DFT results

1. amorphous In-Zn oxide (In:Zn = 2:1), H atom (neighbours In at 1.77 Å (which has 4 O), In at 2.40 Å (5 O); nearest O at 2.75 and 2.79 Å) at an O vacancy holding one H (charge -1; as H on metal; the missing O was bonded to 3 In and 1 Zn; nearest metals In at 1.8 Å, In at 2.3 Å, Zn at 2.7 Å, In at 3.7 Å and In at 3.8 Å): LAK on r2SCAN geometries (remark: such values missed their lab check, which had only other elements; a learned potential made the glass; it may ionize in a larger cell; metals trap two of the electrons, and in HSE06 such forms are almost never as stable as charge +1) ²H quadrupolar coupling constant (C_Q) 0.052 MHz, quadrupolar asymmetry 0.23
2. tetragonal niobium trialuminide [I4/mmm], interstitial Cl (Cl_i), preferred site, Cl from HCl with H2 evolution: PBEsol on rescaled r2SCAN geometries (remark: not checked against measurements) solution energy without ZPE correction 5.64 eV, heat of solution with the ZPE correction calculated in r2SCAN 5.65 eV
3. elemental silicon-I, complex of an Au substitutional and an In substitutional (Au_Si–In_Si), charge +1, spin 1/2, about Cs symmetry, nucleus: In with 3 Si at 2.54 to 2.55 Å and 1 Au at 2.73 Å, part of the defect, 4.03 Å from the atom with the most spin: PBEsol on HSE06 geometries (remark: the isotropic part lacks core polarization) ¹¹⁵In isotropic hyperfine constant -37.0 MHz, anisotropic ¹¹⁵In hyperfine interaction constant b (A∥ = a + 2b) 13.0 MHz
4. bare Pt(111), Zn atom (bonded to 3 Pt of the surface) of the adsorbed product of the step ZnEt* → Zn* + Et* (earlier: ZnEt2 dissociates at its bond to Et), coverage 0.94 per nm²: PBEsol ΔSCF on r2SCAN+rVV10 geometries (remark: its lab check passed, but had no case like this; the program warned about the relaxation's electronic state; its calibration, in a metal, may not carry over; the product may have lower forms) Zn 2p3/2 binding energy (referenced to the Fermi level, calibrated to one measured line) 1020.91 eV
5. amorphous In-Ga-Zn oxide (In:Ga:Zn = 1:3:2), O atom (neighbours Ga at 1.86 Å (which has 4 O), Ga at 1.91 Å (4 O), Ga at 1.93 Å (4 O)), defect-free, quenched sample 5, 1 eV broadening, energy scale calibrated to ZnO's measured peak: r2SCAN with half a core hole (remark: not checked against measurements; a learned potential made the glass) O K-edge peak absorption cross section (single peak) 1.38 Mb
6. unsupported (111) nanosheet comprising 6 cationic layers of orthorhombic Pca21-ZrO2, polar axis c, with 1 × (OH⁻ added on the positive face and H⁺ added on the negative face), doped with 2 N for O and 1 O vacancy per 46 Å² cell, dopants in the outermost cation layer at the polarization's negative face: r2SCAN+rVV10 (remark: this method missed its lab check; includes a lasting rearrangement of the host; the doped film is only metastable with the dopants in the middle) dopant E_seg vs. mid-film position (favorable if negative) -0.696 eV per N
7. bare WC(0001), ending in W, ordered monolayer of the phosphonic acid C6H7O3P (R-PO(OH)2 → RPO3H* + ½ H2, R = phenyl), 4.55 molecules per nm², 2 per cell: rev-vdW-DF2 (remark: not checked against measurements) energy of reaction per attached molecule starting from the unfunctionalised substrate and the gas (negative if downhill) -3.35 eV, area-normalized reaction energy with respect to the uncoated substrate and the vapor (negative values favorable) -15.2 eV/nm², work function of the surface without the monolayer 5.12 eV
8. bare Pd(111), ordered monolayer of the carboxylic acid C7H6O2 (R-COOH → RCOO* + ½ H2, R = phenyl), 4.36 molecules per nm², 2 per cell: rev-vdW-DF2 (remark: this kind of calculation missed its lab check; r2SCAN+rVV10's magnetism here may be an artefact) monolayer height, measured from the uncoated surface's highest atom to the molecules' highest atom with H omitted 6.9 Å
9. reaction of RhH(CO)4 with PH3 to form Rh(PH2)(CO)4 and H2 in the gas phase: PBE0-D3(BJ)//ωB97X-D3(BJ) (remark: the same calculation in ωB97M-V missed its lab check on transition metals' reaction enthalpies) ΔH_rxn at 298 K 1.7 kJ mol⁻¹
10. A-lanthanum sesquioxide, complex of a substitutional Y impurity at the La site and interstitial H (Y_La–H_i), charge 0, spin 1/2, about Cs symmetry, nucleus: La with 7 O at 2.36 to 2.76 Å, 4.81 Å from the atom with the most spin, mean of 2 alike: DD-PBE0 on HSE06 geometries (remark: this charge is never the stable one) net spin within the atom's Voronoi cell 0.004 electrons
11. Cl-substituted α-quartz SiO2(0001) (4.9 O nm⁻² removed from the clean siloxane surface, 2 Cl added per O removed), reaction O(surface) + 2 HCl(g) → 2 Cl(surface) + H2O(g), 1.44 nm^2 surface supercell: HSE06//r2SCAN+rVV10 (remark: not checked against measurements; a rebuilt layer, which a real surface needn't reach) ΔEr averaged over coverage from 0 to this value -0.12 eV, mean reaction energy between 3.5 nm⁻² and this coverage 0.31 eV
12. hydroxylated α-Al2O3 (0001) facet with bridge-bonded OH at a surface concentration of 15.3/nm², C atom (in a molecule with no bond to the surface; bonded to 2 H and 2 C) of intact adsorbed (3-aminopropyl)triethoxysilane, adsorbed at a surface density of 0.73 × 10¹⁴ per cm²: r2SCAN+rVV10 C–H bond length 1.10 Å, min. C-C bond distance 1.53 Å, longest C–C bond 1.54 Å, vertical position with respect to the top non-H surface atom prior to adsorption 4.0 Å
13. a single Re adatom on Ni(100): RPBE adatom–Ni bond length (shortest) at the lowest-barrier diffusion transition state 2.26 Å, elevation above the unadsorbed surface's outermost atom at the activated state of the easiest hop 1.72 Å, Bader charge at the saddle point of the lowest-barrier hop 0.10 e, abs(μ_spin) on the adatom (Hirshfeld, easiest-hop saddle) 2.77 μ_B
14. Si0.5Ge0.5(100)-2×1 with one Cl saturating the dangling bond of each dimer atom, etch step (*Ge)GeCl3 + *Si-Cl → *Ge-*Si + GeCl4(g), where the two that stay were already bonded before the step (GeCl4 leaving, with a neighbour's Cl; once the site has reacted with 2 HCl), Ge–Cl = 2.15/2.15/2.16 Å and Ge–Ge = 2.49 Å at the reacting Ge before scission of its 2.49 Å bond, 1.22 nm² supercell: r2SCAN+rVV10 (remark: this method missed its lab check on barriers; includes the strain of a crowded layer; one random arrangement of the alloy) activation energy barrier 1.61 eV
15. 4H-carborundum, complex of a substitutional Mg impurity at the Si site and the C self-interstitial (Mg_Si–C_i), at the k site of Si, total magnetic moment 0 μ_B for q = 0 and 1 μ_B for q = -1: DD-r2SCAN (remark: such values missed their lab check) FWHM at 0 K of the luminescence from hole capture by a centre of charge -1 0.37 eV
16. (001) facet of monoclinic HfO2 hydroxylated to 7.6 bridging OH sites per nm², band of the bend of OH bonded to two Hf (the higher in wavenumber of 2 such; one mode per cell) at the reacting site before the step O-H* + O-MoO2Cl* → (O)2MoO2* + HCl (earlier: MoO2Cl2 binds at O-H and loses Cl as HCl), supercell cross-section 1.1 nm²: GGA-PBEsol (remark: not checked against measurements) per-cell infrared absorption intensity for light polarized normal to the surface 0.1 km/mol
17. bare Ru(0001), band of the C-H stretch of CH bonded to two C and Ru (7 modes per cell) at the reacting site after the step RuCp2 → C10H9Ru* + H* (RuCp2 dissociates at a C-H bond of a ring), 1.0 nm² cell: GGA-PBEsol (remark: the product may have lower forms) mean length of the bonds involved in the stretch 1.091 Å
18. a Si dangling bond (backed by three Si) near the interface of HfSiO4 on Si(001), 0.5 Å into the Si from interface 2, the lower (001) face of Si against HfSiO4, total charge 0, reaction: Si• + HCl → Si-Cl + H: r2SCAN + transition-state theory with a kT/h prefactor (remark: one path at one site in one model; a route with other bond changes is lower; the released atom ends up bonded, not free; not checked against measurements) common logarithm of the forward rate coefficient in s⁻¹, with zero-point correction, at 125 °C 7.8, common logarithm of the forward rate coefficient in s⁻¹, with zero-point correction, at 400 °C 10.1, decadic logarithm of the ZPVE-corrected rate constant of the reverse reaction in s⁻¹ at 125 °C -8.8, decadic logarithm of the ZPVE-corrected rate constant of the reverse reaction in s⁻¹ at 400 °C 0.3
19. non-polar orthorhombic (Pbcn) HfO2 with Be on 3.12% of the cation sites and compensating vacancies on 1.56% of the O sites, clamped to the polar phase's (111) plane at +2% biaxial strain, in its own lowest orientation, one quasi-random Hf31BeO63 cell: HSE06 on r2SCAN+rVV10 geometries (remark: not checked against measurements) energy relative to the polar o-phase (Pca2_1) film 7.4 meV per formula unit
20. the gas-phase protolysis Al(C2H5)3 + PH3 → Al(C2H5)2(PH2) + C2H6: transition-state theory with Eckart tunneling on PW6B95-D3(BJ)//ωB97X-D3(BJ) (remark: the same calculation in ωB97M-V missed its lab check on rates) log10 k at 100 °C (high-pressure limit, k in cm³ molecule⁻¹ s⁻¹) -23.0, log10 k at 200 °C (high-pressure limit, k in cm³ molecule⁻¹ s⁻¹) -21.1, log10 k at 300 °C (high-pressure limit, k in cm³ molecule⁻¹ s⁻¹) -19.8, log10 k at 400 °C (high-pressure limit, k in cm³ molecule⁻¹ s⁻¹) -18.8
21. hafnon (hafnium(IV) silicate), complex of a substitutional Al impurity at the Si site and a Si antisite on the Hf site (Al_Si–Si_Hf), charge 0, spin 1/2, about C1 symmetry, nucleus: O with 1 Si at 1.64 Å and 1 Hf at 2.12 Å, 2.18 Å from the atom with the most spin: HSE (remark: a lower, rearranged state exists) ¹⁷O principal hyperfine coupling constant (smallest in magnitude) -16.6 MHz, oxygen-17 hyperfine interaction tensor eigenvalue with the middle absolute value -18.0 MHz, ¹⁷O HFC principal value Aii (greatest in magnitude) -232 MHz, core-polarisation term of the isotropic ¹⁷O HFCC 60.0 MHz
22. cubic titanium(III) nitride [Fm-3m], free-standing (100) nanofilm (thickness 1.06 nm), thickness: 5 atomic layers, adsorbate: Cl (ordered, top side only), coverage: 5.6 atoms/nm²: r²SCAN Cl height above the topmost atom of the film 2.25 Å, closest contact distance from adsorbed chlorine to any titanium atom 2.25 Å
23. aqueous cleavage of the Si-C bond of Si(OH)2F-CH2SiH3 (a cluster model of SiC or SiCO) by water (helped by ethylenediamine), microsolvated by 3 extra waters, 1 mol/L etchant, associative route, not the most favorable path found: ωB97M-V/SMD//B3LYP-D4 (remark: this method missed its lab check) Δ‡G at 25 °C (greatest increase from the reactants or any preceding local minimum) 119.3 kJ mol⁻¹
24. gas-phase conversion of V(N(CH3)2)4 to V(N(CH3)2)3(SiH3) by SiH4 with elimination of HN(CH3)2: transition-state theory with Eckart tunneling on ωB97M-V//ωB97X-D3(BJ) (remark: not checked against measurements) log10 of the fraction of collisions leading to reaction at 100 °C (high-pressure limit) -21.9, log10 of the fraction of collisions leading to reaction at 200 °C (high-pressure limit) -17.9, log10 of the fraction of collisions leading to reaction at 300 °C (high-pressure limit) -15.2, log10 of the fraction of collisions leading to reaction at 400 °C (high-pressure limit) -13.3